r2SCAN meta-GGA gives an O atom (bonded to 1 In, 2 Ga and 1 Zn; 3.10 Å from the defect) at interstitial H (charge -1; as a hydroxyl; nearest metals Zn at 2.2 Å, Ga at 2.4 Å, Ga at 2.6 Å, In at 2.7 Å and Ga at 3.1 Å) in non-crystalline InGaZnO4 (remark: not checked against measurements; a learned potential made the glass; the structure isn't a minimum in HSE06; metals trap two of the electrons, and in HSE06 such forms are almost never as stable as charge +1; includes a lasting rearrangement of the glass; without the cell's charged background, about 0.2 eV higher per unit of positive charge; with the core hole its sign may differ) an initial-state O 1s core-level binding energy shift relative to the O average in the defect-free film of 0.33 eV and a change in the atom's initial-state O 1s binding energy on introducing the defect of -0.03 eV.